Simulation summary

free-standing Hf0.5Zr0.5O2 slab (parent phase: monoclinic P21/c, orientation: (001), cation layers: 6), Hf and Zr in alternate planes, with 2 × (O replaced by NH) on each face per 27 Å² cell by PBEsol on r²SCAN+rVV10 geometries (remark: not checked against measurements) → specific surface energy (mean of both faces, relative to the crystal and free NH3 and H2O at 0 K) 2.73 J/m2, E_rel w.r.t. bulk monoclinic P21/c, NH3(g) and H2O(g) at 0 K 754.4 meV per cation, energy of the parent bulk crystal relative to the bulk monoclinic (P21/c) phase 0.1 meV per cation, reaction energy ΔE per replacement of O with NH on the pristine film, consuming NH3 and releasing H2O (negative if favourable) 0.918 eV
free-standing HfO2 slab (parent phase: monoclinic P21/c, orientation: (001), cation layers: 6), with 2 HCl taken up on each face per 26 Å² cell by r²SCAN+rVV10 (remark: not checked against measurements) → specific surface energy (mean of both faces, relative to the crystal and free HCl at 0 K) -0.07 J/m2, E − E_ref (ref.: bulk monoclinic P21/c with isolated HCl at 0 K) -19.8 meV per cation, mean HCl uptake energy per molecule, relative to the adsorbate-free film (negative if downhill) -1.732 eV
a free-standing (110) film of 4 cation layers cut from tetragonal (P42/nmc) ZrO2, indexed on a 3.6 × 3.6 × 5.2 Å cell, in-plane lattice relaxed, with areas as cut, bare, held to its symmetry by HSE06 on r²SCAN+rVV10 geometries (remark: not checked against measurements; keeps its phase only while its symmetry is held) → specific surface energy (mean of both faces) 1.91 J/m2, ΔE vs. bulk monoclinic (P21/c) 884.7 meV per cation, abs. face-to-face vacuum-level offset 0.00 eV